Calculated properties

formula, space group, method, remark, result
tetragonal Mn2MgF6, P42/mnm, r²SCAN+U, -, atomic volume 12.4 Å3/atom
cubic AlIn3P4, P-43m, r²SCAN shifted to the HSE06 gap, -, "direct optical absorption coefficient α at λ = 589 nm 2.0 per μm; ideal solar cell efficiency η (thickness L = 0.5 μm, direct absorption) 21.1 %"
MgCo3O6, C2, r²SCAN+U, -, ΘCW -32 K
cubic IrMnMoGe, F-43m, r²SCAN, -, reflectivity at 450 nm 52 %; reflectivity at 550 nm 56 %; reflectivity at 633 nm 52 %; reflectivity at 650 nm 50 %
monoclinic TiAl2Cl8, C2/c, r²SCAN+U+rVV10, -, average spin moment per Ti atom including induced moments 2 μB
monoclinic Pt6PdFe3, P21/m, r²SCAN, -, E_form -0.27 eV atom⁻¹
Cs2La2Ti3O10, Fmm2, r²SCAN, -, mean Bader effective charge QB of Cs 0.84 e; mean Bader effective charge QB of La 2.18 e; mean Bader effective charge QB of Ti 2.31 e; mean Bader effective charge QB of O -1.30 e
orthorhombic AlGaCuTi, Pmmm, r²SCAN, -, "plasma energy 4.67 eV; vF,rms 5.45 ×10⁵ m/s; resistivity–mean free path product (ρλ) 13.5 ×10⁻¹⁶ Ω m²; ħω_p,min 4.35 eV; ωp,max 5.17 eV; ρλ product along the best axis 10.5 ×10⁻¹⁶ Ω m²"
hexagonal V4MnS8, P63/mmc, r²SCAN, -, m* of holes parallel to the (001) plane 6.1 m_0; hole effective mass along the c axis 6.0 m_0
tetragonal RhSbO4, I41md, r²SCAN, -, ρ_calc 7.15 g/cm³
hexagonal AlCdGd3S7, P63, r²SCAN, -, Gd-site Vzz -10.2 ×10²¹ V/m²; (Vxx − Vyy)/Vzz at the Gd site 0.06; Gd NQCC (absolute value) 312 MHz; Gd NQR frequency ν_NQR (highest line) 156 MHz; Cd-site Vzz 1.74 ×10²¹ V/m²; (Vxx − Vyy)/Vzz at the Cd site 0.00
tetragonal Cu3SmSrRaO6, P4mm, HSE06, 4f levels left out, calculated minimum direct band gap 2.51 eV
tetragonal Sn3AuK, I4mm, r²SCAN, -, volume-normalised absorption cross-section of a small spherical particle in water over 400–700 nm 16 μm²/μm³; volume-normalised absorption cross-section of a small spherical particle in water over 700–1350 nm 5.9 μm²/μm³
monoclinic MnIBr4, C2/c, r²SCAN+U+rVV10, -, "plasma energy 1.08 eV; vF,rms 2.02 ×10⁵ m/s; resistivity–mean free path product (ρλ) 92.0 ×10⁻¹⁶ Ω m²; ħω_p,min 0.56 eV; ωp,max 1.41 eV; ρλ product along the best axis 57.5 ×10⁻¹⁶ Ω m²"
tetragonal HZO, P4/nbm, GW (G₀W₀@r²SCAN), -, calculated band gap Eg 5.87 eV
Rb3(AsF6)F, P4/mbm, r²SCAN, -, Rb 4p PDOS per atom integrated over occupied states 6.0; occupied Rb 4p band center relative to the valence band maximum -10.22 eV; As 4s PDOS per atom integrated over occupied states 1.3; occupied As 4s band center relative to the valence band maximum -8.94 eV; As 4p PDOS per atom integrated over occupied states 1.1; occupied As 4p band center relative to the valence band maximum -7.69 eV
LaYPd4, Cmcm, r²SCAN, -, atomic volume 20.3 Å3/atom
cubic AmNaRb2Br6, Fm-3m, r²SCAN+rVV10, -, saturation magnetic polarisation Js 0.20 T
cubic Co4TiZr, F-43m, r²SCAN, "metallic, and in good metals electrons carry most of the heat", "B/G ratio 2.25; longitudinal sound velocity 5.88 km/s; transverse wave speed cT 3.11 km/s; average speed of sound 3.47 km/s; characteristic Debye temperature Θ 437 K; κph,min 1.2 W m-1 K-1"
orthorhombic Ga4MgY, Immm, r²SCAN, -, "plasma energy 4.94 eV; vF,rms 7.77 ×10⁵ m/s; resistivity–mean free path product (ρλ) 16.4 ×10⁻¹⁶ Ω m²; ħω_p,min 3.82 eV; ωp,max 5.67 eV; ρλ product along the best axis 12.8 ×10⁻¹⁶ Ω m²"
orthorhombic TaCs5S4Br2, Amm2, r²SCAN+rVV10, -, atomic volume 41.2 Å3/atom
monoclinic LiNaHSiB3O8, P21/c, r²SCAN, -, O 2p PDOS per atom integrated over occupied states 5.0; occupied O 2p band center relative to the valence band maximum -2.95 eV
monoclinic ZnSr2F6, P21/c, r²SCAN, -, energy above hull (E_hull) 50 meV per atom; atomization energy per atom 4.79 eV atom⁻¹; ρ_calc 4.42 g/cm³
Rb2PtPo2, Immm, r²SCAN+rVV10 shifted to the HSE06 gap, -, refractive index for 589 nm light polarised parallel to the a-axis 4.30; refractive index along the b axis at 589 nm 4.10; refractive index along the c axis at 589 nm 2.32